- FePt9W2 (space group P4/mmm): r2SCAN+rVV10 (remark: doubtful: it includes the strain energy of another functional's geometry) energy of formation -0.18 eV per atom
- GaKTe2 (space group I-42d): AM05 energy of formation -0.64 eV per atom
- N4Ti4V (space group I4/m): PET-OMat-S (machine-learned potential) energy of formation -1.57 eV per atom
- Ge7S6Se (space group R-3): DFT-PBEsol energy of formation -0.26 eV per atom
- MoS2 (space group P6_3mc): PET-OMAD-S (machine-learned potential) (remark: doubtful: it includes the strain energy of another functional's geometry) energy of formation -0.70 eV per atom [experiment: MoS2 (P63/mmc): formation enthalpy = -276 kJ/mol]
- IrRhSc3Sn (space group I4/mmm): DFT (r2SCAN) energy of formation -0.95 eV per atom
- Al4HfZr (space group F-43m): DFT (r2SCAN) energy of formation -0.56 eV per atom
- GeO8SiTi2 (space group I-4m2): DFT (r2SCAN) energy of formation -2.77 eV per atom
- CoC4N2H4Cl2 (space group Cmmm): hybrid DFT (HSE06) (remark: doubtful: it includes the strain energy of another functional's geometry) energy of formation -0.27 eV per atom
- CaCu3Te4 (space group P-43m): hybrid DFT (HSE06) energy of formation -0.21 eV per atom
- As2NbTa (space group Pc): WC (remark: doubtful: it includes the strain energy of another functional's geometry) energy of formation -0.67 eV per atom
- OsTlI6 (space group R-3m): DFT (r2SCAN) (remark: doubtful: it includes the strain energy of another functional's geometry) energy of formation -0.25 eV per atom
- Ir3MoTi4 (space group I4/mmm): vdW-DF-cx energy of formation -0.83 eV per atom
- ScGaB2O6 (space group R-3): DFT (r2SCAN) energy of formation -2.84 eV per atom
- Ni7Zn3 (space group C2/m), spins ferromagnetic: DFT-PBEsol energy of formation -0.15 eV per atom
- InGaAl4Sb4As2 (space group Cm): hybrid DFT (HSE06) energy of formation -0.33 eV per atom
- AgMg2SiSr (space group I4mm): DFT (r2SCAN) energy of formation -0.33 eV per atom
- MoP2 (space group Cmc2_1): MS1 energy of formation -0.47 eV per atom
- O4Sr3Zn (space group Pm-3m): DFT (r2SCAN) energy of formation -2.45 eV per atom
- LaNiSn2 (space group Cmcm): DFT-PBEsol energy of formation -0.71 eV per atom
- CuO6Ta2 (space group Cmmm): rMS-RPBEl (remark: doubtful: it includes the strain energy of another functional's geometry) energy of formation -2.06 eV per atom
- As2Co6Sr (space group P4/mmm): DFT-PBEsol energy of formation -0.25 eV per atom
- Y4C3 (space group I-43d): WC (remark: doubtful: it includes the strain energy of another functional's geometry) energy of formation -0.37 eV per atom
- AlB2N2As (space group P3m1): OFR2 (remark: doubtful: it includes the strain energy of another functional's geometry) energy of formation -0.47 eV per atom
- CGeSi6 (space group Cmm2): rev-vdW-DF2 (remark: doubtful: it includes the strain energy of another functional's geometry) energy of formation 0.28 eV per atom
- CrFe3Ta4 (space group I4/mmm), I4/mmm order with 50% unlike pairs: MACE-MPA-0 (machine-learned potential) energy of formation -0.15 eV per atom
- AgIn3N2Se2 (space group P-4m2): hybrid DFT (HSE06) (remark: doubtful: it includes the strain energy of another functional's geometry) energy of formation -0.14 eV per atom
- InNTi3 (space group Pm-3m): mBEEF energy of formation -0.93 eV per atom
- CrS4Zn2 (space group Aem2): r2SCAN+rVV10 (remark: doubtful: it includes the strain energy of another functional's geometry) energy of formation -0.58 eV per atom
- Ag2CdSiTe4 (space group Ama2): DFT-PBEsol (remark: doubtful: it relaxed to a cell whose proportions differ from the given one's by over 8%) energy of formation -0.03 eV per atom
- CuHfScSe4 (space group Imma): DFT-PBEsol energy of formation -1.21 eV per atom
- MoNiPtV (space group Pmmm): RPA@PBEsol (remark: doubtful: it includes the strain energy of another functional's geometry) energy of formation -0.30 eV per atom